DFT results

Q: What does r2SCAN+rVV10 give for C21H15NO3 (P-1)?
A: The electrons per atom (filled shells, N 2p) is 3.6 and the band centre from the valence band top (filled shells, N 2p) is -3.54 eV.

Q: What does r2SCAN give for Mg3Al4 (R-3m)?
A: The electrons per atom (filled shells, Al 3p) is 2.7 and the band centre from the Fermi level (filled shells, Al 3p) is -3.40 eV.